First-principles data

## Si(110), with one H on each top Si atom, reaction Si-H* + GeCl4 → Si-GeCl3* + HCl, 1.25 nm² cell
r2SCAN+rVV10 results
remark: not checked against measurements
reaction energy to the adsorbed products, relative to the separated reactants: -0.19 eV
overall energy change of reaction from isolated reactants to isolated products: 0.07 eV
desorption energy of the gaseous by-product: 0.25 eV

## aminated (001) surface of monoclinic HfO<sub>2</sub> with bridging NH<sub>2</sub> and OH densities of 3.8 and 3.8 nm⁻², respectively, reaction C4H9S* → C4H8 + S* + H* at a full inhibitor layer of butanethiol (bound by BuSH + NH2* → C4H9S* + NH3; 3.8 per nm²), surface cell area 1.06 nm²
ωB97M-V//r2SCAN+rVV10 results
remark: r2SCAN+rVV10 missed its lab check on layers' densities and losses; other bonds change too; the slab has a lower form
reaction energy to the adsorbed products: 1.76 eV
energy of reaction to the separated products: 2.31 eV
desorption energy of the gaseous by-product: 0.54 eV

## amorphous WO<sub>3</sub> with an OH density of 4.1 nm⁻², as a model of native W oxide, reaction O-H* + MoO2Cl2 → O-MoO2Cl* + HCl at a full inhibitor layer of 3-hexyne (bound by hexyne + H* → C6H11*; 2.7 per nm²), surface cell area 1.46 nm²
optB88-vdW//r2SCAN+rVV10 results
remark: not checked against measurements; one patch of a glass that a learned potential made
reaction energy to the adsorbed products, relative to the separated reactants: 0.51 eV
overall energy change of reaction from isolated reactants to isolated products: 0.87 eV

## wz-CoO(0001) with 5.7 bridging OH nm⁻², as a model of the native oxide on cobalt, reaction C6H11O* + H2O → C6H12O + OH* at a full inhibitor layer of 3-hexyne (bound by hexyne + H* → C6H11*; 2.8 per nm²), surface cell area 1.40 nm²
r2SCAN+rVV10 results
remark: this method missed its lab check on layers' densities and losses
reaction energy to the adsorbed products, relative to the separated reactants: 0.01 eV
overall energy change of reaction from isolated reactants to isolated products: 0.69 eV
desorption energy of the gaseous by-product: 0.67 eV

## La<sub>2</sub>O<sub>3</sub>(0001) (hexagonal, hydroxylated, 10.0 OH/nm²), reaction HfCl4 → HfCl3* + Cl* at a full inhibitor layer of butanethiol (bound by BuSH + OH* → C4H9S* + H2O; 5.8 per nm²), less one molecule per cell,, surface cell area 1.20 nm²
optB88-vdW//r2SCAN+rVV10 results
remark: not checked against measurements; other bonds change too; the inhibitors move aside, over an unknown barrier; the slab has a lower form; the surface has many forms, and lower ones may exist
reaction energy to the adsorbed products, relative to the separated reactants: -1.47 eV

## amorphous Al2O3 with 7.2 OH per nm², reaction O-H* + MoO2(acac)2 → O-MoO2(acac)* + Hacac (MoO2(acac)2 = bis(acetylacetonato)dioxomolybdenum) at a full inhibitor layer of bis(dimethylamino)dimethylsilane (bound by SiMe2(NMe2)2 + H* → SiC4H12N* + C2H7N; 1.8 per nm²), 1.11 nm² cell
r2SCAN+rVV10 results
remark: not checked against measurements; one patch of a glass that a learned potential made; the slab has a lower form
reaction energy to the adsorbed products, relative to the separated reactants: -1.17 eV
overall energy change of reaction from isolated reactants to isolated products: -0.52 eV

## bare TiN(100) slab, reaction Si2Cl6 → SiCl3* + SiCl3* at a full inhibitor layer of aniline (bound by aniline → C6H6N* + ½ H2; 4.5 per nm²), surface cell area 1.78 nm²
r2SCAN+rVV10 results
remark: not checked against measurements; a product has no bond to the surface, and might desorb; other bonds change too; the inhibitors move aside, over an unknown barrier
reaction energy to the adsorbed products, relative to the separated reactants: 2.40 eV

## bare Ru(0001), reaction Ru(tmm)(CO)3 → C7H5O3Ru* + H* (by C-H scission; Ru(tmm)(CO)3 = tricarbonyl(trimethylenemethane)ruthenium) at a full inhibitor layer of FC6H4NH2 (bound by FC6H4NH2 → C6H5NF* + ½ H2; 2.5 per nm²), 1.57 nm² cell
rev-vdW-DF2//r2SCAN+rVV10 results
remark: not checked against measurements
reaction energy to the adsorbed products, relative to the separated reactants: 0.42 eV